Simulation summary

1. Cl (space group Cmce, No. 64), +0.75% uniaxial strain along [100]: GW (G₀W₀@HSE06) theoretical minimum direct energy gap 7.008 eV
2. GaAl4N5 (space group Imm2): DFT-r2SCAN speed of sound (shear waves, polycrystal) 5.771 km s⁻¹, Debye temperature from elastic constants 867.6 K
3. PbCoS2 (space group P4/nmm, No. 129), on the lattice of BaCoS2: DFT-PBEsol DOS within ~0.2 eV of E_F 0.745 states/eV per atom
4. Mg2AlSi2 (space group Immm, No. 71): N12-SX theoretical bandgap energy 0.00 eV